First-principles data

Ga₀.₇₅In₀.₂₅As/GaSb₀.₃₇₅As₀.₆₂₅ interface, (001) orientation, at the in-plane lattice constant of GaAs by HSE06 with spin–orbit coupling -> electron barrier from the first layer into the second 0.341 eV, hole barrier from the first layer into the second -0.432 eV, computed first layer's gap 0.950 eV, computed second layer's gap 0.859 eV
GaSb/In₀.₁₂₅Al₀.₅₆₂₅Ga₀.₃₁₂₅As₀.₅Sb₀.₅ interface, (001) orientation, at the in-plane lattice constant of GaSb by HSE06 with spin–orbit coupling -> electron barrier from the first layer into the second 0.0930 eV, hole barrier from the first layer into the second 0.409 eV, computed first layer's gap 0.589 eV, computed second layer's gap 1.09 eV
ZnTe₀.₃₁₂₅Se₀.₆₈₇₅/In₀.₆₂₅Al₀.₁₈₇₅Ga₀.₁₈₇₅P interface, (110) orientation, at the in-plane lattice constant of Zn₀.₅Mg₀.₅Se by HSE06 with spin–orbit coupling (remark: this method failed a lab check: barrier for electrons) -> electron barrier from the first layer into the second -0.0808 eV
GaSb/InAs interface, (001) orientation, at the in-plane lattice constant of In₀.₇₅Ga₀.₂₅As by HSE06 with spin–orbit coupling -> electron barrier from the first layer into the second -1.02 eV, hole barrier from the first layer into the second 0.647 eV, computed first layer's gap 0.690 eV, computed second layer's gap 0.316 eV [experiment: the interface of GaSb with InAs: conduction band offset 0.88 eV (in size), valence band offset 0.51 eV (in size)]
Ga₀.₈₁₂₅Al₀.₁₈₇₅N/In₀.₁₂₅Al₀.₈₁₂₅Ga₀.₀₆₂₅N interface, (101̄0) orientation, at the in-plane lattice constant of GaN by HSE06 with spin–orbit coupling -> electron barrier from the first layer into the second 0.268 eV, computed first layer's gap 3.50 eV, computed second layer's gap 4.07 eV
Zn₀.₁₈₇₅Mg₀.₈₁₂₅S₀.₅₆₂₅Se₀.₄₃₇₅/Hg₀.₀₆₂₅Zn₀.₁₈₇₅Mg₀.₇₅S₀.₅₆₂₅Se₀.₄₃₇₅ interface, (001) orientation, at the in-plane lattice constant of InP by HSE06 with spin–orbit coupling -> electron barrier from the first layer into the second -0.235 eV, hole barrier from the first layer into the second -0.165 eV, computed first layer's gap 3.48 eV, computed second layer's gap 3.08 eV
MgSe₀.₆₈₇₅S₀.₃₁₂₅/CdS interface, (110) orientation, at the in-plane lattice constant of InP by HSE06 with spin–orbit coupling -> electron barrier from the first layer into the second -1.19 eV, hole barrier from the first layer into the second -0.335 eV, computed first layer's gap 3.61 eV, computed second layer's gap 2.09 eV
GaSb/AlSb interface, (110) orientation, at the in-plane lattice constant of InAs₀.₈₁₂₅P₀.₁₈₇₅ by HSE06 with spin–orbit coupling -> electron barrier from the first layer into the second 0.151 eV, hole barrier from the first layer into the second 0.420 eV, computed first layer's gap 0.662 eV, computed second layer's gap 1.23 eV [experiment: the interface of GaSb with AlSb: conduction band offset 0.487 eV (AlSb's edge is the higher, 300 K), valence band offset 0.4 eV (GaSb's edge is the higher, superlattice)]